According to r²SCAN, a (001)-oriented surface of Y₂GeSb (Cmcm, no. 63) (8.2 Å film) has a density of states within about 0.2 eV of the Fermi level of 0.340 states/eV per atom.
At the GGA-PBEsol level, ZrMoN₂ (Pnma, no. 62) shows a bulk modulus of 304 GPa.
According to GGA-PBEsol, a (10-10)-oriented surface of Cd₃SSe₂ (P6₃mc, no. 186) (3.7 Å film) has an ionization potential of 5.6 eV.
According to r²SCAN, a (010)-oriented surface of MgZn₃S₄ (Cm, no. 8) (5.8 Å film) has an electron affinity of 3.0 eV.
According to r²SCAN, Ti₄SbN₂S (P-6m2, no. 187) has a lattice constant a of 3.226 Å and a lattice constant c of 11.81 Å.
At the r²SCAN level, a neutral Co-on-Al antisite (next to 2 Al, 5 Co and 3 Cu) in Co2Cu2Al3 (Cm) (35-atom cell, from the pure elements) shows a defect formation energy of 0.5 eV.
At the r²SCAN level, CaPtGa (P-6m2, no. 187) shows a lattice constant a of 4.281 Å and a lattice constant c of 4.072 Å.
At the HSE level, Al substituting for Hg (next to 2 Se and 2 Te) in CdHgSeTe (P2) (1 in 6) shows a theoretical gap between filled and empty levels of 0.000 eV.
At the r2SCAN+SOC level, Hf₂PdH₂ (I4/mmm, no. 139) shows a density of states within about 0.2 eV of the Fermi level of 0.652 states/eV per atom.
At the r2SCAN+D3(BJ) level, the As_Se defect (site 3 of 4) in Ga₈Te₃Se₄S (P1, no. 1) (1 in 8) (remark: doubtful) shows a substitution energy of 1.5 eV.
According to r2SCAN+SOC, the Rh_Pt defect (site 4 of 4) in Pt₄SSe₇ (P3m1, no. 156) (1 in 12) (remark: doubtful: it includes the strain energy of another functional's geometry) has a substitution energy of -0.1 eV.
At the r²SCAN level, the Ga_Hg defect (site 6 of 7) in Hg₇Se₃Te₄ (Cm, no. 8) (1 in 21) shows a lattice constant a of 7.862 Å, a lattice constant b of 4.535 Å, a lattice constant c of 25.87 Å, a mean distance from the doped site to its 4 nearest neighbours of 2.544 Å and a change in volume per atom of -0.411 %.
According to BEEF-vdW, a (10-11)-oriented surface of CoCu₆ (R-3m, no. 166) (10.8 Å film) (remark: doubtful: it includes the strain energy of another functional's geometry) has a surface energy of 1.5 J/m².
At the r2SCAN0 level, the Bi_La[0] defect in La₂BiSbTe₂ (P-4m2, no. 115) (24-atom cell) shows a theoretical widest gap near the Fermi level of 0.296 eV and a theoretical gap between filled and empty levels of 0.296 eV.
According to r2SCAN+D3(BJ)-ATM+SOC, a neutral S-on-Se antisite (site 3 of 3) in Pt5S4Se3Te3 (P1) (30-atom cell, from the pure elements) (remark: doubtful: it includes the strain energy of another functional's geometry) has a defect formation energy of -0.1 eV.
According to r²SCAN, a (0001)-oriented surface of Ca₃InN₃ (P6₃/m, no. 176) (5.0 Å film) has an electron affinity of 2.7 eV.
At the r²SCAN level, a (10-10) surface slab of Ca₆PdBi₂ (about 7 Å thick (on the ordered crystal's own axes), with Sr for the outermost Ca) shows a theoretical band gap of 0.0 eV.
At the GGA-PBEsol level, a (100)-oriented surface of Ag₂TeI₄ (I4/m, no. 87) (16.0 Å film) shows an electron affinity of 5.0 eV.
At the HSE level, the Si_Bi defect (3-fold site) in laitakarite (Bi₄Se₃) (1 in 16) (remark: doubtful: it includes the strain energy of another functional's geometry) shows a substitution energy of 1.4 eV.
At the r2SCAN+rVV10 level, the (100) surface of VSiSb (P4/nmm) (5.3 Å film) shows a surface energy of 1.8 J/m².
According to HSE, CoI₃ (C2/m, no. 12) has a theoretical smallest direct gap of 1.716 eV.
According to r2SCAN+D3(BJ)-ATM, the V_Pd[0] defect (site 3 of 7) in Pd₁₃Sn₂ (P-1, no. 2) (30-atom cell, Pd-rich) (remark: doubtful: it includes the strain energy of another functional's geometry) has a defect formation energy of 1.1 eV.
According to SOGGA11, the V_Sb[0] defect in CrMn₂SbO₆ (P2₁/c, no. 14) (40-atom cell) (remark: not the ground state) has a theoretical widest gap near the Fermi level of 0.222 eV and a theoretical gap between filled and empty levels of 0.000 eV.
According to HSE, the V_Ni[0] defect in NbNi₂Sn (Fm-3m, no. 225) (32-atom cell, from the pure elements) (remark: doubtful: it includes the strain energy of another functional's geometry) has a defect formation energy of 0.9 eV.
At the HSE level, Ba2CaMoO6 (C2/m) (remark: doubtful: it includes the strain energy of another functional's geometry) shows an energy of formation of -2.7 eV per atom.
According to r²SCAN, the Sc_Ag[0] defect in ScAgTe₂ (R3m, no. 160) (28-atom cell, from the pure elements) has a defect formation energy of -0.7 eV.
At the r2SCAN+SOC level, a (11-20)-oriented surface of Sc₂Pd₃Sn₂ (R3m, no. 160) (4.5 Å film) shows a density of states within about 0.2 eV of the Fermi level of 0.552 states/eV per atom.
At the LDA level, the (11-20) surface of Al5As3Sb2 (R3m) (4.1 Å film) shows an ionization potential of 5.6 eV.
According to r2SCAN+rVV10, Ba₃NiRu₂Ir₃Sb₅As (P1, no. 1) (remark: doubtful: it includes the strain energy of another functional's geometry) has an energy of formation of -0.6 eV per atom.
At the PBEsol0 level, K₂MgZrSe₂S₂ (P2/m, no. 10) shows a theoretical band gap of 2.5 eV.
According to GGA-PBEsol, the Hg_In defect in InSnVBr₆ (P312, no. 149) (1 in 6) has a theoretical widest gap near the Fermi level of 0.858 eV and a theoretical gap between filled and empty levels of 0.000 eV.
According to GGA-PBEsol, BaCaBi (P4/nmm, no. 129) has a density of states within about 0.4 eV of the Fermi level of 1.183 states/eV per atom, a shear modulus (Hill average) of 8.74 GPa, a Young's modulus (Hill average) of 23.70 GPa, an elastic constant C11 of 42.20 GPa, an elastic constant C12 of 18.96 GPa and an elastic constant C13 of 18.43 GPa.